Calculated properties

When ordered InSe0.5S0.5 (P-6m2, #187) is calculated with PBE+D3(BJ), the length of lattice vector a is 3.946 angstrom, the c-axis length is 16.28 angstrom, the calculated density is 5.154 g/cm^3 and the mean nearest-neighbour (NN) spacing is 2.592 angstrom.

When Ge3Si3N8 (Imm2) (-1.5% biaxial strain in the (001) plane) is calculated with PBEsol, the distance from Ge to its farthest first-shell neighbor is 2.015 angstrom and the out-of-plane strain ε⊥ for the (001) orientation is 1.210 %.